Computed values

With GGA-PBEsol, we obtain for GaAl<sub>2</sub>N<sub>3</sub> (P4/nmm) (under an applied pressure of 20 GPa) a volume of 8.1 Å³/atom. Calculations on Be<sub>2</sub>ZnCdS<sub>4</sub> (Pm) with GGA-PBEsol yield a volume of 17.6 Å³/atom. With HSE, we obtain for BaSr<sub>2</sub>NiS<sub>3</sub>O (C2/c) (remark: doubtful) a calculated band gap of 2.01 eV. With SOGGA, we obtain for Mg<sub>3</sub>ZrAg<sub>4</sub> (P4/mmm) a volume of 18.2 Å³/atom. With GGA-PBEsol, we obtain for MnP-type NiGe ((010) plane strained biaxially by +1.6%) a density of states within about 0.2 eV of the Fermi level of 0.319 states/eV per atom, an energy relative to the unstrained cell of 2.274 meV/atom and a mean in-plane stress, positive in tension of 1.817 GPa. With r²SCAN, we obtain for ZrTi<sub>2</sub>O (Cmmm) a volume of 14.8 Å³/atom. Calculations on MgLa2GeO6 (R-3) (+1% uniaxial strain along [11-20]) with HSE yield a uniaxial stress, positive in tension of 2.544 GPa. With mBEEF, we obtain for Y2PtCu (Fm-3m) a volume of 20.9 Å³/atom. Calculations on Y<sub>3</sub>FeSb (Pm-3m) with GGA-PBEsol yield a volume of 25.2 Å³/atom. Calculations on LuTiGe (P4/nmm) with MACE-MPA-0 (machine-learned potential) yield an energy of formation of -0.72 eV/atom. Calculations on MnTe (P4<sub>2</sub>/mnm) with HSE (remark: not the ground state) yield a net moment of 2.50 μB/atom. Calculations on YAuZnIn (F-43m) with r²SCAN+rVV10 yield a volume of 20.2 Å³/atom. With r²SCAN0, we obtain for Ca4As2BrI (R-3m) a calculated smallest direct gap of 3.351 eV. Calculations on MgZn<sub>2</sub>Te<sub>3</sub> (P3m1) with HSE yield an energy of formation of -0.74 eV/atom. Calculations on SrSn<sub>4</sub>Se<sub>5</sub> (Immm) with r²SCAN yield a mean electron mass of 0.15 m_e. With PET-OMat-S+D3(BJ) (machine-learned potential), we obtain for C2INO (P-1) (at 8 GPa) (remark: without LO-TO splitting) a top optical phonon of 2259 cm-1. With r²SCAN, we obtain for CsCl-type RuSi (+2.25% shear, axes [110] and [001]) a lowest optical phonon at the zone centre (negative if imaginary) of 209.2 cm⁻¹. With GGA-PBEsol, we obtain for Zr<sub>4</sub>Zn<sub>3</sub>In (P4/mmm) (cell parameters taken from Zr<sub>4</sub>Au<sub>3</sub>In) a density of states within about 0.2 eV of the Fermi level of 0.878 states/eV per atom. Calculations on LaNaOSe (P4/nmm) with GGA-PBEsol yield a bulk modulus of 59 GPa. With r²SCAN, we obtain for Cu<sub>2</sub>ZnSiS<sub>4</sub> (Pmn2<sub>1</sub>) (under an applied pressure of 5 GPa) a calculated smallest direct gap of 2.037 eV. Measurements on Cu2ZnSiS4 (wurtz-stannite, Pmn21) at ambient pressure find a smallest direct gap of 3.39 eV (single crystal, E perpendicular to c, extrapolated to 0 K, piezoreflectance). Calculations on ScTiRh (P4/nmm) (cell parameters taken from ScTiCu) with HISS yield a density of states within about 0.2 eV of the Fermi level of 0.327 states/eV per atom. Calculations on PdO<sub>2</sub> (R-3m) with rVV10 yield a bulk modulus of 78 GPa. Calculations on SnPbYI<sub>7</sub> (Cm) with GGA-PBEsol yield a volume of 40.0 Å³/atom. With GGA-PBEsol, we obtain for Hg<sub>4</sub>S<sub>2</sub>SeTe (C2/m) a density of states within about 0.2 eV of the Fermi level of 0.435 states/eV per atom.